Within HSE06, interstitial Cr in rhombohedral BaTiO3 (R3m) is found to have a distance from the Cr atom to its nearest neighbour, O (charge 0) of 1.95 Å.